| crystal | symmetry | system | theory | remark | result |
|---|---|---|---|---|---|
| RuAl | Pm-3m | B on Al's site near Al on Ru's site | PBEsol + defect scattering theory | not checked against measurements | Δρ0/c in the dilute limit 10.4 μΩ cm per at.% |
| LaSi₂ | I4₁/amd | Cᵢ–Va_{La} | LAK + defect scattering theory | not checked against measurements | direction-averaged residual resistivity per atomic percent in the dilute limit 32.8 μΩ cm per at.% |
| AuAl | P2₁/m | Nᵢ–Va_{Al}, vacancy on the 2e Al site whose nearest neighbor is Au at 2.59 Å, in a hole beside the vacant site, cell with β = 92° | r²SCAN + defect scattering theory | not checked against measurements; only metastable, as the same atoms are lower as a pair | direction-averaged residual resistivity per atomic percent in the dilute limit 34.5 μΩ cm per at.%; dilute-limit defect resistivity per at.% for current along a 53.8 μΩ cm per at.%; b-axis residual resistivity per atomic percent in the dilute limit 30.5 μΩ cm per at.%; Δρ0,c per at.% in the dilute limit 19.3 μΩ cm per at.% |
| Al3Ir | P63/mmc | rearranged defect that began as N on Al's site, begun on the 4f Al site | r²SCAN + defect scattering theory | not checked against measurements; the lattice has imaginary phonons in one or more functionals; may not be converged with the cell's size; a host atom left its site as it relaxed; may depend on the cell's size | direction-averaged residual resistivity per atomic percent in the dilute limit 80.1 μΩ cm per at.%; dilute-limit defect resistivity per at.% for current along a 76.3 μΩ cm per at.%; Δρ0,c per at.% in the dilute limit 87.5 μΩ cm per at.% |
| Ti₅Si₃ | P6₃/mcm | Nᵢ–Va_{Ti}, Ti vacancy on the 4d site | LAK + defect scattering theory | not checked against measurements; only the initial slope, as a whole at.% may add far less; only metastable, as the same atoms are lower as a pair | direction-averaged residual resistivity per atomic percent in the dilute limit 113 μΩ cm per at.% |
| Al3Li | Pm-3m | interstitial N next to a vacancy of Li | PBEsol + defect scattering theory | not checked against measurements | Δρ0/c in the dilute limit 9.34 μΩ cm per at.% |
| CuAl | C2/m | Fᵢ–Va_{Cu}, vacancy at the 2a Wyckoff position of Cu, unit cell with β = 125° | PBEsol + defect scattering theory | not checked against measurements | direction-averaged residual resistivity per atomic percent in the dilute limit 9.17 μΩ cm per at.% |
| Al₂Ca | Fd-3m | Nᵢ–Va_{Ca} | r²SCAN + defect scattering theory | not checked against measurements; a host atom left its site as it relaxed | Δρ0/c in the dilute limit 20.7 μΩ cm per at.% |
| Al₄Ca | I4/mmm | Oᵢ–Va_{Ca} | RPBE + defect scattering theory | not checked against measurements | direction-averaged residual resistivity per atomic percent in the dilute limit 35.9 μΩ cm per at.% |
| NiSi2 | Fm-3m | Co on Ni's site near Ni on Si's site | RPBE + defect scattering theory | not checked against measurements; the real crystal may never be dilute in its defects; probably only metastable against splitting into two defects | Δρ0/c in the dilute limit 14.7 μΩ cm per at.% |
| Nb₃Al | Pm-3n | rearranged defect originating from N_Nb | RPBE + defect scattering theory | not checked against measurements; the lattice has imaginary phonons in one or more functionals; may not be converged with the cell's size; a host atom left its site as it relaxed; may depend on the cell's size | Δρ0/c in the dilute limit 62.5 μΩ cm per at.% |